Crystal  Case  Method  Remark  Lowest principal value of the elastic dipole (positive if it expands the crystal) (charge 0) [eV]  Middle principal value of the elastic dipole (positive if it expands the crystal) (charge 0) [eV]  Highest principal value of the elastic dipole (positive if it expands the crystal) (charge 0) [eV]
cassiterite (O2Sn)  defect pair of N on the O site and N on the O site, lowest-energy structure taken separately for each charge  r²SCAN  the supercell may bias an open shell's anisotropy; not checked against measurements  5.1  8.0  9.9